| formula | symmetry | theory | density of states within about 0.2 eV of the Fermi energy [states/eV per atom] |
|---|---|---|---|
| TiNbS3Se | P3m1 | PBE+D3(BJ) | 0.446 |